Computed values

crystal; system; theory; remark; result
F-terminated m-HfO2(-111) (18.3 F nm⁻²); ligand transfer F* + SnCl4 → Cl* + SnFCl3, which hands Cl to a top Hf atom (originally bonded to 5 F and 3 O), lateral cell area of 1.31 nm²; rev-vdW-DF2//r2SCAN+rVV10; "r2SCAN+rVV10 missed its lab check on barriers; a higher saddle may lie on the way; a lower path may exist; a more strongly bound state lies off this path; the saddle may be that of another motion; the starting site has a lower form; the surface is metastable, as it has a lower form"; overall barrier (largest rise from any state to a later one, desorption included) 1.14 eV
antipolar orthorhombic (Pbca) HfO2 with Nd on 6.25% of the cation sites and compensating vacancies on 1.56% of the O sites; clamped to the polar phase's (111) plane at +2% biaxial strain, in its own lowest orientation, one quasi-random Hf30Nd2O63 cell; LDA; "not checked against measurements; 4f levels left out"; calculated band gap (counting any defect levels) 4.1 eV